Calculated properties

## 4H-silicon carbide [P6_3mc, #186], F–C complex (F_C–C_Si), on the hexagonal site of Si and the quasi-cubic site of C, and after taking an electron on the hexagonal site of C and the hexagonal site of Si, net spin 1 μB at charge -2 and 0 μB at charge -3, in a metastable form at charge -3
DFT (r2SCAN) results
remark: one charge is never the lowest (negative U); one charge would lose its carrier to a band; the carrier changes its orbital on the way; such barriers missed their lab check, and real ones can be far lower
ΔE_b for electron capture, q = -2 (classical, from potential energy curves along the configuration coordinate): 0.18 eV
non-radiative electron-capture barrier by Marcus theory, starting from charge state -2: 0.18 eV

## B4 zinc(II) oxide, As replacing O (As_O), net spin 0 μB at charge +5 and 1 μB at charge +4, in a metastable form at charge +5
DFT (r2SCAN) results
remark: it has rearranged away from the named sites; one charge is never the lowest (negative U); the same atoms are lower as another defect; an unsure charge correction; one vibration describes it poorly; from an extrapolated curve; such barriers missed their lab check, and real ones can be far lower
ΔE_b for electron capture, q = +5 (classical, from potential energy curves along the configuration coordinate): 0.08 eV
non-radiative electron-capture barrier by Marcus theory, starting from charge state +5: 0.03 eV
hole capture barrier E_b (classical, CCD, initial charge state q = +4): 0.97 eV
Marcus-theory energy barrier to hole capture, initial charge +4: 0.40 eV

## wurtzite AlN [P63mc], C on Al's site, net spin 1 μB at charge -2 and 0 μB at charge -3, in a metastable form at charge -2
hybrid DFT (HSE06) results
remark: one charge is never the lowest (negative U); such barriers missed their lab check, and real ones can be far lower
ΔE_b for electron capture, q = -2 (classical, from potential energy curves along the configuration coordinate): 0.00 eV
non-radiative electron-capture barrier by Marcus theory, starting from charge state -2: 0.00 eV

## ZB indium(III) phosphide, Ru replacing In (Ru_In), net spin 1 μB at charge 0 and 2 μB at charge -1
DD-r²SCAN results
remark: such barriers missed their lab check, and real ones can be far lower
ΔE_b for electron capture, q = 0 (classical, from potential energy curves along the configuration coordinate): 0.00 eV
non-radiative electron-capture barrier by Marcus theory, starting from charge state 0: 0.00 eV
Marcus-theory energy barrier to hole capture, initial charge -1: 1.74 eV

## bixbyite indium sesquioxide, H–C complex (H_i–C_O), net spin 0 μB at charge +3 and 1 μB at charge +2, in a metastable form at charge +3
DFT (r2SCAN) results
remark: it has rearranged away from the named sites; one charge is never the lowest (negative U); the host also self-traps holes; such barriers missed their lab check, and real ones can be far lower
hole capture barrier E_b (classical, CCD, initial charge state q = +2): 0.06 eV

## zinc-blende GaP [F-43m], Pt on Ga's site, net spin 1 μB at charge 0 and 0 μB at charge -1
DD-r²SCAN results
remark: the spin is unsure; a lower electronic state was found; from an extrapolated curve; such barriers missed their lab check, and real ones can be far lower
hole capture barrier E_b (classical, CCD, initial charge state q = -1): 0.70 eV

## β-silicon nitride, vacancy–Ti complex (V_N–Ti_Si), on the N site with 3 Si neighbours at a mean 1.74 Å, net spin 1 μB at charge -2 and 2 μB at charge -3
DD-r²SCAN results
remark: the spin is unsure; such barriers missed their lab check, and real ones can be far lower
ΔE_b for electron capture, q = -2 (classical, from potential energy curves along the configuration coordinate): 0.02 eV
non-radiative electron-capture barrier by Marcus theory, starting from charge state -2: 0.01 eV

## β-gallia, Be replacing Ga (Be_Ga), on the Ga site with 4 O neighbours at a mean 1.84 Å, net spin 1 μB at charge 0 and 0 μB at charge -1
DD-r²SCAN results
remark: the carrier changes its orbital on the way; such barriers missed their lab check, and real ones can be far lower
ΔE_b for electron capture, q = 0 (classical, from potential energy curves along the configuration coordinate): 0.59 eV
non-radiative electron-capture barrier by Marcus theory, starting from charge state 0: 0.51 eV

## ordered Hf0.5Zr0.5O2 [Pc, #7], H–W complex (H_i–W_Hf), net spin 1 μB at charge 0 and 2 μB at charge -1, in a metastable form at charge -1
DD-r²SCAN results
remark: the carrier changes its orbital on the way; one vibration describes it poorly; from an extrapolated curve; such barriers missed their lab check, and real ones can be far lower
ΔE_b for electron capture, q = 0 (classical, from potential energy curves along the configuration coordinate): 0.00 eV

## θ-aluminium oxide, F replacing O (F_O), on the O site with 3 Al neighbours at a mean 1.79 Å, net spin 0 μB at charge +1 and 1 μB at charge 0, in a metastable form at charge +1
DD-r²SCAN results
remark: one charge is never the lowest (negative U); from an extrapolated curve; such barriers missed their lab check, and real ones can be far lower
ΔE_b for electron capture, q = +1 (classical, from potential energy curves along the configuration coordinate): 0.18 eV
non-radiative electron-capture barrier by Marcus theory, starting from charge state +1: 0.18 eV
Marcus-theory energy barrier to hole capture, initial charge 0: 1.56 eV

## B1 magnesia, Au replacing Mg (Au_Mg), net spin 2 μB at charge +1 and 1 μB at charge 0
DD-r²SCAN results
remark: the spin is unsure; the carrier changes its orbital on the way; such barriers missed their lab check, and real ones can be far lower
hole capture barrier E_b (classical, CCD, initial charge state q = 0): 1.00 eV
Marcus-theory energy barrier to hole capture, initial charge 0: 0.72 eV

## hafnon (hafnium orthosilicate), N replacing O (N_O), net spin 1 μB at charge 0 and 0 μB at charge -1
hybrid DFT (HSE06) results
remark: from an extrapolated curve; such barriers missed their lab check, and real ones can be far lower
hole capture barrier E_b (classical, CCD, initial charge state q = -1): 0.41 eV

## A-type lanthanum(III) oxide, Si replacing La (Si_La), net spin 0 μB at charge +1 and 1 μB at charge 0
DFT (r2SCAN) results
remark: one charge is never the lowest (negative U); depends on the cell's size; from an extrapolated curve; such barriers missed their lab check, and real ones can be far lower
ΔE_b for electron capture, q = +1 (classical, from potential energy curves along the configuration coordinate): 0.10 eV
non-radiative electron-capture barrier by Marcus theory, starting from charge state +1: 0.11 eV

## monoclinic hafnium dioxide, Al–Al complex (Al_Hf–Al_Hf), net spin 0 μB at charge 0 and 1 μB at charge -1, in a metastable form at charge -1
hybrid DFT (HSE06) results
remark: a lower electronic state was found; one charge is never the lowest (negative U); the host also self-traps holes; such barriers missed their lab check, and real ones can be far lower
hole capture barrier E_b (classical, CCD, initial charge state q = -1): 0.09 eV

## diamond cubic silicon [Fd-3m, #227], Mn–Ga complex (Mn_i–Ga_Si), net spin 5 μB at charge +1 and 4 μB at charge 0
DFT (r2SCAN) results
remark: the carrier changes its orbital on the way; from an extrapolated curve; such barriers missed their lab check, and real ones can be far lower
ΔE_b for electron capture, q = +1 (classical, from potential energy curves along the configuration coordinate): 0.26 eV

## cubic scandium(III) oxide, H at an interstitial site (H_i), net spin 1 μB at charge 0 and 0 μB at charge -1
DFT (r2SCAN) results
remark: one charge is never the lowest (negative U); from an extrapolated curve; such barriers missed their lab check, and real ones can be far lower
hole capture barrier E_b (classical, CCD, initial charge state q = -1): 0.03 eV

## rhombohedral lanthanum aluminum oxide, Al vacancy (V_Al), net spin 1 μB at charge 0 and 0 μB at charge -1
DFT (r2SCAN) results
remark: the same atoms are lower as another defect; one charge is never the lowest (negative U); the spin is unsure; such barriers missed their lab check, and real ones can be far lower
ΔE_b for electron capture, q = 0 (classical, from potential energy curves along the configuration coordinate): 2.12 eV

## zinc-blende SiGe [F-43m], vacancy of Si next to interstitial O, an ordered alloy, net spin 1 μB at charge -1 and 0 μB at charge -2
hybrid DFT (HSE06) results
remark: the same atoms are lower as another defect; such barriers missed their lab check, and real ones can be far lower
ΔE_b for electron capture, q = -1 (classical, from potential energy curves along the configuration coordinate): 0.01 eV
non-radiative electron-capture barrier by Marcus theory, starting from charge state -1: 0.01 eV
Marcus-theory energy barrier to hole capture, initial charge -2: 0.86 eV

## CaF2 [Fm-3m], La on Ca's site, net spin 0 μB at charge +1 and 1 μB at charge 0
DFT (r2SCAN) results
remark: from an extrapolated curve; such barriers missed their lab check, and real ones can be far lower
ΔE_b for electron capture, q = +1 (classical, from potential energy curves along the configuration coordinate): 0.12 eV
non-radiative electron-capture barrier by Marcus theory, starting from charge state +1: 0.12 eV

## cubic yttrium(III) oxide [Ia-3, #206], interstitial O (O_i), net spin 1 μB at charge +1 and 0 μB at charge 0
DD-r²SCAN results
remark: the host also self-traps holes; from an extrapolated curve; such barriers missed their lab check, and real ones can be far lower
hole capture barrier E_b (classical, CCD, initial charge state q = 0): 0.00 eV
Marcus-theory energy barrier to hole capture, initial charge 0: 0.01 eV

## wurtzite gallium(III) nitride, S–F complex (S_N–F_N), net spin 1 μB at charge +2 and 0 μB at charge +1
DFT (r2SCAN) results
remark: one charge is never the lowest (negative U); the pair isn't bound at some charges; such barriers missed their lab check, and real ones can be far lower
ΔE_b for electron capture, q = +2 (classical, from potential energy curves along the configuration coordinate): 0.04 eV
non-radiative electron-capture barrier by Marcus theory, starting from charge state +2: 0.04 eV
Marcus-theory energy barrier to hole capture, initial charge +1: 0.00 eV

## monoclinic IGZO (InGaZnO4) [P2/m, #10], vacancy–vacancy complex (V_O–V_Ga), with its cations ordered, on the O site with 2 Ga + 2 Zn neighbours at a mean 1.99 Å, net spin 1 μB at charge +2 and 2 μB at charge +1, in a metastable form at charge +2
HISS results
remark: may be a broken-symmetry spin state; one charge is never the lowest (negative U); the carrier's state changes on the way, so the curve is extrapolated; from an extrapolated curve; such barriers missed their lab check, and real ones can be far lower
ΔE_b for electron capture, q = +2 (classical, from potential energy curves along the configuration coordinate): 0.65 eV

## rutile SnO2 [P42/mnm], N on O's site, net spin 1 μB at charge +4 and 2 μB at charge +3, in a metastable form at charge +3
DD-r²SCAN results
remark: it has rearranged away from the named sites; the same atoms are lower as another defect; one charge is never the lowest (negative U); from an extrapolated curve; such barriers missed their lab check, and real ones can be far lower
ΔE_b for electron capture, q = +4 (classical, from potential energy curves along the configuration coordinate): 0.05 eV
non-radiative electron-capture barrier by Marcus theory, starting from charge state +4: 0.01 eV
Marcus-theory energy barrier to hole capture, initial charge +3: 0.98 eV

## antiferrodistortive strontium titanium oxide, Cr replacing Ti (Cr_Ti), net spin 0 μB at charge +2 and 1 μB at charge +1
hybrid DFT (HSE06) results
remark: the same atoms are lower as another defect; depends on the cell's size; may include a distortion of the host itself; such barriers missed their lab check, and real ones can be far lower
ΔE_b for electron capture, q = +2 (classical, from potential energy curves along the configuration coordinate): 0.82 eV
non-radiative electron-capture barrier by Marcus theory, starting from charge state +2: 0.83 eV
hole capture barrier E_b (classical, CCD, initial charge state q = +1): 0.04 eV
Marcus-theory energy barrier to hole capture, initial charge +1: 0.04 eV

## cubic dicopper oxide (Cu2O) [Pn-3m, #224], Mg replacing Cu (Mg_Cu), net spin 1 μB at charge 0 and 0 μB at charge -1, in a metastable form at charge -1
DD-r²SCAN results
remark: it has rearranged away from the named sites; such barriers missed their lab check, and real ones can be far lower
ΔE_b for electron capture, q = 0 (classical, from potential energy curves along the configuration coordinate): 0.00 eV
non-radiative electron-capture barrier by Marcus theory, starting from charge state 0: 0.00 eV

## diamond-cubic Ge [Fd-3m], Tc on Ge's site, net spin 1 μB at charge 0 and 0 μB at charge -1
hybrid DFT (HSE06) results
remark: such barriers missed their lab check, and real ones can be far lower
ΔE_b for electron capture, q = 0 (classical, from potential energy curves along the configuration coordinate): 1.45 eV
non-radiative electron-capture barrier by Marcus theory, starting from charge state 0: 1.73 eV
hole capture barrier E_b (classical, CCD, initial charge state q = -1): 0.01 eV
Marcus-theory energy barrier to hole capture, initial charge -1: 0.01 eV

## rutile TiO2 [P42/mnm], Ru on Ti's site, net spin 1 μB at charge +3 and 2 μB at charge +2
DFT (r2SCAN) results
remark: depends on the cell's size; from an extrapolated curve; such barriers missed their lab check, and real ones can be far lower
ΔE_b for electron capture, q = +3 (classical, from potential energy curves along the configuration coordinate): 1.16 eV
non-radiative electron-capture barrier by Marcus theory, starting from charge state +3: 1.16 eV

## alpha-quartz SiO2 [P3221], C on Si's site next to interstitial H, net spin 0 μB at charge +1 and 1 μB at charge 0, in a metastable form at charge 0
HISS results
remark: one charge is never the lowest (negative U); one vibration describes it poorly; such barriers missed their lab check, and real ones can be far lower
hole capture barrier E_b (classical, CCD, initial charge state q = 0): 1.67 eV
Marcus-theory energy barrier to hole capture, initial charge 0: 1.09 eV

## tetragonal zirconium orthosilicate (ZrSiO4) [I4_1/amd, #141], Si vacancy (V_Si), net spin 2 μB at charge 0 and 1 μB at charge -1
hybrid DFT (HSE06) results
remark: the same atoms are lower as another defect; from an extrapolated curve; such barriers missed their lab check, and real ones can be far lower
ΔE_b for electron capture, q = 0 (classical, from potential energy curves along the configuration coordinate): 1.19 eV

## orthorhombic disilicon dinitride oxide (Si2N2O) [Cmc2_1, #36], Cu replacing Si (Cu_Si), net spin 1 μB at charge -2 and 0 μB at charge -3
DFT (r2SCAN) results
remark: such barriers missed their lab check, and real ones can be far lower
ΔE_b for electron capture, q = -2 (classical, from potential energy curves along the configuration coordinate): 0.01 eV
non-radiative electron-capture barrier by Marcus theory, starting from charge state -2: 0.00 eV